Simulation summary

## decomposition of adsorbed SiFI2 to adsorbed SiFI and adsorbed I on the silicon-terminated (10-11) face of hexagonal MoSi2
harmonic transition-state theory on rev-vdW-DF2 results
remark: this method missed its lab check on barriers; the surface itself rearranges
log10 of the reverse rate coefficient in s⁻¹ per surface site at 300 °C, for unit coverages of the reacting species: 4.3

## MoCl3* → MoCl2* + Cl* on Mo(321)
harmonic transition-state theory on r²SCAN+rVV10//rev-vdW-DF2 results
remark: the same calculation in rev-vdW-DF2 missed its lab check on barriers; no saddle, as the path falls straight to the products; a reactant or product has no intact minimum; further bonds break past the saddle
log10 of the reverse rate coefficient in s⁻¹ per surface site at 300 °C, for unit coverages of the reacting species: 4.1

## reaction MoCp2(NH)* → MoCp(NH)* + (Cp)* on Mo/N-terminated β-Mo2N(001)
harmonic transition-state theory on r²SCAN+rVV10//rev-vdW-DF2 results
remark: the same calculation in rev-vdW-DF2 missed its lab check on barriers; the barrier may be far too high, as the path may not begin at the reactant's lowest pose
log10 of the reverse rate coefficient in s⁻¹ per surface site at 300 °C, for unit coverages of the reacting species: -0.7

## conversion of surface-bound H2 to 2 H adatoms on the Ru(10-15) facet with an EtCp surface density of 2.4 per nm², 1.69 nm² cell
harmonic transition-state theory on r²SCAN+rVV10//rev-vdW-DF2 results
remark: the same calculation in rev-vdW-DF2 missed its lab check on clean surfaces' barriers
log10 of the reverse rate coefficient in s⁻¹ per surface site at 300 °C, for unit coverages of the reacting species: 5.8
base-10 logarithm of the reaction probability per incident gas molecule at 300 °C, if not blocked by the layer: 0.0

## decomposition of surface-bound NH3 to surface-bound NH2 and H on Rh(111) with 6.0 coadsorbed N atoms per nm², 1.01 nm² cell
harmonic transition-state theory on RPBE//rev-vdW-DF2 results
remark: the layer rearranges into a lower form than its reference; the layer has a lower arrangement that the search missed
log10 of the reverse rate coefficient in s⁻¹ per surface site at 300 °C, for unit coverages of the reacting species: 5.5

## the reaction Al(CH3)3* → Al(CH3)2* + CH3* on Al-terminated θ-CuAl2(001) precovered with 21.9 Cu per nm², 1.46 nm² cell
harmonic transition-state theory on r²SCAN+rVV10//rev-vdW-DF2 results
remark: the same calculation in rev-vdW-DF2 missed its lab check on clean surfaces' barriers; the surface itself rearranges; the layer rearranges into a lower form than its reference; an adsorbed state may be short-lived; the layer has a lower arrangement that the search missed; the barrier may be too high, as the path starts above the reactants' lowest state; counts from the reactant's rearranged layer; the top may be too high, as its layer is in a higher form than the reactant's; the layer is metastable; the products may have a lower form, or attract
log10 of the reverse rate coefficient in s⁻¹ per surface site at 300 °C, for unit coverages of the reacting species: 9.1

## CHCHCHCH(ads) → CHCHCHC(ads) + H(ads) on Si-terminated C54-phase TiSi2(111)
harmonic transition-state theory on r²SCAN+rVV10//rev-vdW-DF2 results
remark: the same calculation in rev-vdW-DF2 missed its lab check on barriers; the surface itself rearranges
log10 of the reverse rate coefficient in s⁻¹ per surface site at 300 °C, for unit coverages of the reacting species: 5.4